First-principles data

With LAK on r²SCAN geometries, we obtain for an O atom (neighbours Zn at 1.95 Å (which has 4 O), Zn at 1.95 Å (5 O), In at 2.04 Å (5 O); 2.46 Å from the defect) at interstitial H (charge -1; as H on metal; nearest metals In at 1.7 Å, Zn at 2.7 Å, In at 2.7 Å, Zn at 3.9 Å and Ga at 3.9 Å) in low-density amorphous InGaZnO$_{4}$ (5.53 g/cm³) (remark: such values missed their lab check; a learned potential made the glass; usually not the lowest form at this charge; includes a lasting rearrangement of the glass) a C_Q (e²qQ/h) of ¹⁷O of 4.23 MHz and an EFG asymmetry parameter η of 0.70.